{"compound": "GeTe", "system": "(11-20) film, about 13 Å thick", "method": "r2SCAN", "ionization potential (IP) [eV]": 4.9}
{"compound": "Al3PAsSb", "space_group": "Cm", "method": "PBEsol", "cell length a [Å]": 13.52, "cell length b [Å]": 4.077, "cell parameter along the c axis [Å]": 5.763, "ρ_calc [g/cc]": 3.566, "average nearest-neighbor distance [Å]": 2.437, "conventional unit-cell parameter β [°]": 115.2}
{"compound": "(100) Al5P2As3 surface", "space_group": "I-4m2", "system": "5.9 Å film", "method": "HSE06", "calculated direct gap Eg,dir [eV]": 1.120}
{"compound": "Pb5SeTe4", "space_group": "C2/m", "method": "PET-MAD-S 1.6 (machine-learned potential)", "lowest optical-branch frequency at the BZ center (negative for an imaginary mode) [cm⁻¹]": 28.12}
{"compound": "AlSb2BiTe5", "space_group": "P3m1", "system": "neutral antisite Te on the Bi sublattice, 36-atom cell", "method": "LDA", "density of states within about 0.4 eV of the Fermi energy [states/eV per atom]": 0.382}
{"compound": "1T-hafnium disulfide", "system": "two-dimensional crystal, 1 layer", "method": "PET-OMat-S+D3(BJ) (machine-learned potential)", "formation enthalpy [eV per atom]": -1.6}
{"compound": "Ag", "space_group": "C2/m", "method": "PBE", "density of states within about 0.4 eV of the Fermi energy [states/eV per atom]": 0.273}
{"compound": "Ga3AlAs4", "space_group": "Pmm2", "system": "In substituting for Ga (site 2 of 2), 1 in 12", "method": "PBEsol", "substitutional energy [eV]": 0.3}
{"compound": "MoTaTe4", "space_group": "P-6m2", "system": "Cr substituting for Mo, 1 in 4", "method": "LDA", "remark": "doubtful: the cells may differ in a second way, such as a distortion that only some of them made, so their differences needn't come from the stated change", "density of states within about 0.4 eV of the Fermi energy [states/eV per atom]": 0.454}
{"compound": "In4Bi3P", "space_group": "I4mm", "method": "PBEsol", "density of states within about 0.4 eV of the Fermi energy [states/eV per atom]": 0.353, "formation energy referenced to the P4/nmm phases of InBi and InP [meV atom⁻¹]": 34.09}
{"compound": "β-MgPd3", "space_group": "Pm-3m", "method": "WC", "calculated bandgap energy [eV]": 0.0}
{"compound": "SnSi7", "space_group": "Cmm2", "system": "(010) surface, 9.5 Å film, hydrogen-capped", "method": "PBEsol", "surface energy γ relative to the bulk crystal and gas-phase H2 [J/m2]": 0.376}
{"compound": "In5P3AsSb", "space_group": "R3m", "method": "PET-MAD-S 1.6 (machine-learned potential)", "cell volume per atom [A^3/atom]": 28}
{"compound": "(11-20) BaHfN2 surface", "space_group": "R3m", "system": "7.3 Å film", "method": "HSE06", "CBM depth below vacuum [eV]": 2.1}
{"compound": "Mg2SnGeO6", "space_group": "R3", "system": "In substituting for Ge, 1 in 4", "method": "PBEsol", "cell spin magnetic moment [μB]": 0.998, "largest local spin magnetic moment μ_spin [μB]": 0.084}
{"compound": "Au3Ag3In2", "space_group": "P2", "system": "neutral Ag-on-Au antisite (next to 6 Ag and 6 Au), 32-atom cell, from the pure elements", "method": "optB88-vdW", "remark": "doubtful: it includes the strain energy of another functional's geometry", "formation enthalpy [eV]": 0.0}